## ordered Zr₀.₂₅Ti₀.₇₅Si (space group Pmmm)
PBEsol results
heat of formation: -0.6 eV per atom

## Pd2GeSi (space group P4mm)
PET-OMat-S (machine-learned potential) results
heat of formation: -0.4 eV per atom

## ordered Ba₀.₅Ca₀.₅H₂ (space group Pmn2₁)
r2SCAN results
heat of formation: -0.6 eV per atom

## GeSb₂Se₂Te₂ (space group I4̄m2)
r2SCAN results
heat of formation: 0.0 eV per atom